Computed values

HSE06-D3(BJ)//r2SCAN+rVV10 predicts that the reaction Al(CH3)2* → AlCH3* + CH3* (decomposition of an adsorbed fragment; the group's CH3 moves to a surface Al atom that is bonded to its site, and its Al atom bonds to a surface As atom that is two bonds from its site) at two bonded surface atoms (Al-CH3 and As-Al(CH3)2) on otherwise clean AlAs(110) (1.36 nm² cell) (remark: r2SCAN+rVV10 missed its lab check on barriers; the surface rearranged as it relaxed) has a reaction barrier, largest energy increase from a minimum to a saddle of 0.37 eV and a reverse activation energy of 0.38 eV.

rev-vdW-DF2 predicts that the band of the antisymmetric C-H stretch of CH3 bonded to two Rh (one mode per cell) at the reacting site before the step Me* + H* → CH4 (earlier: CH4 dissociates at a bond to H) on Rh(111) with no preadsorbed species (1.0 nm² cell) has a d_avg of the bonds involved in the stretching mode of 1.103 angstrom.

rev-vdW-DF2 gives the reaction Ru(dmbd)(CO)3* → Ru(CH3C(CH2)C(CH2)CH2)(CO)3* + H* on Al-terminated RuAl(100) precovered with 1.2 dmbd per nm² (1.61 nm² cell, dmbd: 2,3-dimethylbutadiene) (remark: this method missed its lab check on clean surfaces' barriers; the barrier may be far too high, as the path may not begin at the reactant's lowest pose) an energy barrier for the surface reaction from the adsorbed initial state of 1.57 eV.

HSE06 ΔSCF on r2SCAN+rVV10 geometries predicts that a C atom (bonded to 3 H and C; C-C 1.53 Å; one of 2 alike) of intact adsorbed GaEt3 on ZrO2(-111) (monoclinic, hydroxylated, bridging OH at 4.5 nm⁻²) (coverage 0.75 per nm²) (remark: not checked against measurements; a bond of the surface opens) has a BE(C 1s) − BE(C 1s of C bonded to 3 H and C in gaseous GaEt3) of -1.29 eV.

PBEsol (partly with r2SCAN force constants) + T-matrix predicts that gold in an interstitial position in β-N4Si3 (charge +1) (remark: not checked against measurements; the defect's scattering is probably a little low; a charged defect's resonance can depend on the cell's size; this method makes the pure crystal's conductivity far too high) has a first (lowest) phonon-scattering resonance frequency, from phase shifts, whether sharp or broad of 1.6 THz.

DFT-HSE06 gives carbon substituting for aluminum complexed with gallium substituting for aluminum in α-Al2O3 (charge 0, spin 1/2, about C1 symmetry, nucleus: Al with 6 O at 1.75 to 2.17 Å, 3.15 Å from the atom with the most spin, mean of 2 alike) (remark: this charge is never the stable one; the sign means little, as η is near 1) a ²⁷Al CQ of -8.45 MHz and an EFG asymmetry parameter η of 0.95.

DFT-r2SCAN predicts that the metal atom (of those within 4 Å) whose 1s level changes most at an O vacancy (charge +2) in amorphous In2O3 (a-In2O3) (remark: such values missed their lab check, which had only other elements; a learned potential made the glass; some sites aren't minima in HSE06; some sites include a lasting rearrangement of the glass) has a ¹¹⁵In C_Q magnitude (mean of 29 In sites) of 258 MHz, a minimum magnitude of the ¹¹⁵In quadrupolar coupling constant C_Q over 29 In sites of 108 MHz, an unsigned quadrupolar coupling C_Q of the ¹¹⁵In nucleus, greatest value among 29 sites where the species is In of 382 MHz, a standard deviation (1σ) of the magnitude of the ¹¹⁵In quadrupolar coupling constant C_Q over 29 In sites of 74 MHz, a ¹¹⁵In C_Q magnitude (mean of the 6 sites with 4 O neighbors) of 274 MHz and a ¹¹⁵In C_Q magnitude (mean of the 21 sites with 5 O neighbors) of 264 MHz.

ωB97M-V without VV10//ωB97X-D3(BJ) predicts that gaseous Nb(O)H(OiPr)2 (name: hydridodiisopropoxooxoniobium) (remark: not checked against measurements) has a mean static electronic polarisability of 19.0 Å^3.

optB88-vdW//rev-vdW-DF2 gives atomic Cl adsorbed on Si-terminated CoSi2(111) precovered with 4.0 (Cp) per nm² (1.49 nm² cell) (remark: the same calculation in rev-vdW-DF2 missed its lab check on clean surfaces; the surface itself rearranges; the layer rearranges into a lower form than its reference; the clean surface's cell may differ in width) an E_ads − E_ads(clean surface), positive if weaker of -0.20 eV.

r2SCAN+rVV10 predicts that the reaction Si-O + CH3OH → Si-OCH3 + H-O of one molecule with one Si-O bond in amorphous SiO2 with one OH group per six Si atoms (Si36O75H6 model) (at one 1.64 Å bond picked as typical, with the attacked Si bonded to 4 O, and the leaving O to 2 Si at an angle of 132° to the bond, with the molecule beside it, before it reacts) (remark: the glass is a bond-switching model) has a Bader charge on the attacked Si atom of 3.27 e, a Bader charge on the leaving O atom of -1.63 e, a partial charge (Bader) on the molecule's O of -1.17 e and a Bader charge on the transferred H atom of 0.61 e.

ωB97M-V/C-PCM//B3LYP-D4 predicts that hydrolytic Si–O scission aided by NH3(aq) in the Si(CH3)2(OH)-OSiH3 cluster representing a low-k SiCOH dielectric (3 further explicit waters, etchant at 1 mol/L, associative path) (remark: this method missed its lab check) has a G(reactant complex) − G(separated reactants) at 25 °C of 30.8 kJ/mol, a Gibbs free energy of the intermediate (adduct) relative to the separated reactants at 25 °C of 83.4 kJ/mol, a Gibbs free energy change ΔG on going from the separated reactants to the second TS (Si–O scission) at 25 °C of 85.8 kJ/mol and a ΔG(separated reactants → product complex) at 25 °C of 32.8 kJ/mol.

DFT-PBEsol predicts that non-polar orthorhombic (Pbcn) HfO2 with Y on 6.25% of the cation sites and compensating vacancies on 1.56% of the O sites, with the dopants filling adjacent cation planes in turn, normal to the polar phase's c axis (stress-free, Hf30Y2O63 cell) (remark: not checked against measurements) has an energy difference from the polar Pca2_1 phase, E − E(Pca2_1) of 77.4 meV per formula unit.

DFT-r2SCAN gives nitrogen on the boron site in c-BN (net spin 0 μB at charge +2 and 1 μB at charge +1) (remark: the carrier changes its orbital on the way; such barriers missed their lab check, and real ones can be far lower) a classical barrier for hole capture at charge state +1 (configuration-coordinate diagram) of 0.06 eV.

B2GP-PLYP-D3(BJ)//ωB97X-D3(BJ) predicts that gaseous Co(NH2)(iPr-amd) (name: amido(N,N'-diisopropylacetamidinato)cobalt) (remark: not checked against measurements; spin-contaminated; an electronic state is unsure) has an electron affinity (vertical) of -0.39 eV, an electron affinity E(optimized neutral) − E(optimized anion) of 0.04 eV and a vertical detachment energy (VDE) of the anion of 0.55 eV.

TASK on r2SCAN geometries predicts that InGaZnO4 (R3m) with Sc on 6.25% of the Zn sites (7.7×10²⁰ cm⁻³) (crystal with Ga and Zn in separate layers, periodic array of neutral dopants, at the undoped r2SCAN lattice, no spin-orbit coupling) (remark: the same calculation in HSE06 missed its lab check) has an εF − εv of 3.630 eV, an upward shift of the absorption onset energy of 0.962 eV, an electron optical effective mass of 0.406 m₀ and a bare free-carrier plasmon energy of 1.61 eV.

r2SCAN-D4//ωB97X-D3(BJ) gives the gas-phase reaction SiHCl(CH3)2 + HCl → SiHCl2CH3 + CH4 a H(products) − H(reactants) at 298 K of -97.7 kJ/mol.

r2SCAN ΔSCF on HSE06 geometries gives a Ga atom (bonded to 4 O at 1.81 to 1.86 Å; 3.4 Å from the defect's centre; 0.2 Å into the amorphous In3GaZn2O8 from the interface) at an O vacancy with added NH (charge +6; 0.6 Å into the amorphous In3GaZn2O8 from the interface) in a stack of amorphous In3GaZn2O8 capped with amorphous Al2O3 (remark: atoms' shifts narrowly missed their lab check; one small model of the interface; includes a wider rearrangement of the stack; an unsure alignment; atoms move off their sites; the passivant doesn't stay bonded at the defect) a Ga 2p binding energy shift relative to the average inside the defect-free amorphous In3GaZn2O8 of 0.63 eV.

rev-vdW-DF2 gives the band of the wag of CH2 bonded to C and Mo (mixed with the rock of CH3 bonded to C; one mode per cell) at the reacting site after the step O-MoCl4* + BEt3 → O-MoEtCl3* + BEt2Cl (earlier: MoCl5 binds at O-H and loses Cl as HCl) on α-cristobalite SiO2(101) with 4.9 single silanols per nm² (1.6 nm² cell) (remark: not checked against measurements; the product may have lower forms) an absolute IR intensity A per cell (E-field perpendicular to the surface) of 0.6 km/mol.

LAK on r2SCAN geometries gives an O atom (bonded to 2 In and 2 Zn; 3.22 Å from the defect) at an O vacancy with one H 2.6 Å away (charge -1; as H on metal; the missing O was bonded to 2 In and 2 Zn; the metals nearest to the vacant site are In at 1.6 Å, In at 1.9 Å, Zn at 2.6 Å, Zn at 2.7 Å and Zn at 2.9 Å) in amorphous In-Ga-Zn oxide (In:Ga:Zn = 5:1:6) (remark: such values missed their lab check; a learned potential made the glass; it may ionize in a larger cell; metals trap two of the electrons, and in HSE06 such forms are almost never as stable as charge +1) a ¹⁷O C_Q of 2.03 MHz.

BEEF-vdW on rescaled rev-vdW-DF2 geometries gives inward diffusion of O at the stepped Ir(211) surface (the most weakly bound atom of an adsorbed layer of 5.5 O atoms/nm² (4 per cell), with the others left on the surface, from its most stable site up to 2.15 Å deep to that 2.15 to 4.3 Å deep) (remark: not checked against measurements) an overall activation barrier Ea (not ZPE-corrected) of 3.16 eV.

r2SCAN+rVV10 gives the ligand transfer Cl* + Zn(C2H5)2 → C2H5* + ZnCl(C2H5), which hands C2H5 to a top Mg atom (originally bonded to 5 Cl) on MgCl2 (10-14) surface (1.56 nm² cell) (remark: not checked against measurements; the product has a lower form) a reaction energy from the separated reactants to the separated products of 1.44 eV and a desorption energy of the gaseous reaction product of 0.90 eV.

HISS predicts that Zn on Si's site near the interface of amorphous SiO2 on amorphous InGaZnO4 (1.0 Å into the amorphous SiO2 from interface 1, at a site bonded to 4 O) (remark: one site in one model; a metastable level in HSE06; not converged with the cell's size; the same calculation in HSE06 missed its lab check) has a (0/-1) charge transition level above the VBM of amorphous InGaZnO4 of 1.03 eV and a (-1/-2) charge transition level above the VBM of amorphous InGaZnO4 of 1.69 eV.

DFT-PBEsol gives a 3-atom Sb cluster on monolayer 1T-HfS2 (lowest form found, unreacted with the surface) (remark: the same calculation in r2SCAN+rVV10 missed its lab check) a per-atom dissociation energy of the supported cluster into isolated adatoms of 1.43 eV, an E_detach (one atom to an isolated adatom) of 2.54 eV and an average binding energy per atom of the supported cluster, free-atom reference (positive = bound) of 2.44 eV.

rev-vdW-DF2 predicts that an ordered monolayer of the carboxylic acid C12H22O2 (R-COOH → RCOO* + H*, R = undec-10-enyl, H* on a surface anion) on bare m-HfO2(001) surface (3.79 molecules per nm², 1 per cell) (remark: not checked against measurements; the surface may rebuild to a lower form; includes a rearrangement of the surface) has a grafting energy per molecule from the vapour onto the ungrafted surface (favourable when negative) of -3.18 eV and an area-normalized reaction energy with respect to the uncoated substrate and the vapor (negative values favorable) of -12.1 eV/nm².

G0W0@ωB97X-D3(BJ)//ωB97X-D3(BJ) predicts that gaseous Ni(CO)3(SMe2) (name: tricarbonyl(dimethyl sulfide)nickel) (remark: not checked against measurements) has a binding energy of occupied level 1, counted from the highest, with levels of like energy grouped of 7.6 eV, a binding energy of occupied level 2, counted from the highest, with levels of like energy grouped of 7.7 eV, a binding energy of occupied level 3, counted from the highest, with levels of like energy grouped of 8.5 eV, a binding energy of occupied level 4, counted from the highest, with levels of like energy grouped of 8.6 eV, a binding energy of occupied level 5, counted from the highest, with levels of like energy grouped of 10.0 eV and a binding energy of occupied level 6, counted from the highest, with levels of like energy grouped of 12.3 eV.

DFT-r2SCAN gives an added Ti atom in a-Al2O3 (charge +4, mean over cells' lowest sites) (remark: this method missed its lab check; a learned potential made the glass) a first-neighbour distance of the Ti atom of 1.79 angstrom.

DFT-r2SCAN gives Si3Ge:Te (P-4m2, [Te] = 3.8×10²⁰ cm⁻³, 1.04% of Si sites) (ordered alloy, periodic array of neutral dopants, site beside 2 Si and 2 Ge, at the undoped r2SCAN lattice, site symmetry mm2, no spin-orbit coupling) (remark: not checked against measurements; another form is close in energy, and other methods may prefer it) a dopant-induced VB edge shift (host-core reference) of -0.044 eV, a fraction of spectral weight preserved at the valence band edge of 98 %, a Te contribution to the valence band maximum of 1.1 %, a change in CBM energy due to doping, with the host atom cores as reference of -0.059 eV, a remaining spectral weight at the bottom of the conduction band of 97 % and an atom-projected weight of Te at the conduction band edge EC of 2.6 %.

rev-vdW-DF2 gives the band of the O-H stretch of weakly hydrogen-bonded OH bonded to Ga and In (one mode per cell) at the reacting site before the step O-H* + O-SiH3* → (O)2SiH2* + H2 (earlier: SiH3(NiPr2) binds at O-H and loses NiPr2 as HNiPr2) on amorphous InGaZnO4 with 6.9 OH per nm² (1.2 nm² cell) (remark: not checked against measurements; one small patch, and a learned potential made the glass) an absolute IR intensity A per cell (E-field perpendicular to the surface) of 50 km/mol.

r2SCAN-D4/SMD//B3LYP-D4 gives the aqueous cleavage of the Ga-O bond of Ga(OH)2(H2O)-OGa(OH)2(H2O) (a cluster model of Ga2O3) by two HF (3 further explicit waters, etchant at 1 mol/L, its parts already together, a path on which the metal first binds the new group) (remark: this method missed its lab check; includes the metal's uptake of water; the metal may hold too few waters; forms with a further bridge, which can be much lower, were left out) a ΔG(separated reactants → product complex) at 25 °C of -55.4 kJ/mol.

r2SCAN + harmonic transition-state theory predicts that an extra Cl atom in amorphous TiSi (mean over cells, no tunneling) (remark: not checked against measurements; a site's energy may be too low, if the glass itself settled; a most stable site has a host atom moved to another place, and a lower one may have been missed; one hop may have a higher saddle; a saddle's energy may be too low, if the glass itself settled; an unconverged hop may be higher; for H in metallic glasses such barriers are mostly above the measured ones; a learned potential made the glass; may be off by several orders of magnitude) has a log10 diffusivity (m²/s, 25 °C) of -54.4, a log10 diffusivity (m²/s, 100 °C) of -44.9 and a log10 diffusivity (m²/s, 400 °C) of -28.0.

DFT-HSE06 gives silver in an interstitial position in InSb (remark: a lower state may be missing; this method missed its lab check) a most positive stable charge state of 1 e and a minimum stable charge state of 0.00 e.

LC-ωPBE-D3(BJ)/SMD//B3LYP-D4 gives the aqueous cleavage of the Si-Sb bond of SiF3-SbH2 (a cluster model of antimony-doped silicon) by water (3 further explicit waters, in pure water, associative path) (remark: this method missed its lab check; the change with temperature is unreliable) a log10 of the pseudo-first-order Eyring rate constant per bond in s⁻¹ at 80 °C in pure water of 2.9 and a log10 of the pseudo-first-order Eyring rate constant per bond in s⁻¹ at 160 °C in pure water of 3.4.